Computed values

| Formula | Space group | Case | Method | Interatomic distance for the most elongated Rh–Rh neighbor pair under 12.5% tensile strain [Å] | Interatomic distance for the most elongated Rh–Rh neighbor pair under 15% tensile strain [Å] | Interatomic distance for the most elongated Rh–Rh neighbor pair under 17.5% tensile strain [Å] | Interatomic distance for the most elongated Rh–Rh neighbor pair under 20% tensile strain [Å] | Interatomic distance for the most elongated Rh–Rh neighbor pair under 22.5% tensile strain [Å] | Interatomic distance for the most elongated Rh–Rh neighbor pair under 25% tensile strain [Å] |
|---|---|---|---|---|---|---|---|---|---|
| RhAl | Pm-3m | in tension along [100], other stresses relaxed | r2SCAN | 3.349 | 3.423 | 3.497 | 3.572 | 3.646 | 3.721 |